Simulation summary

LAK on r2SCAN geometries gives a Ga atom (bonded to 5 O; 3.35 Å from the defect) at an O vacancy (charge +2; the missing O was bonded to 2 In and 1 Ga; nearest metals In at 2.2 Å, In at 2.3 Å, Ga at 2.8 Å, Ga at 3.3 Å and Ga at 3.5 Å) in amorphous ternary oxide containing indium and gallium in a mole ratio of 1 to 2 (remark: such values missed their lab check; a learned potential made the glass; includes a lasting rearrangement of the glass) a ⁷¹Ga quadrupolar coupling constant C_Q of 23.7 MHz.